DFT results

lead sulphide (PbS), 2D form
functional: DFT (PBE)
remark: doubtful
VBM depth below vacuum: 6.86 eV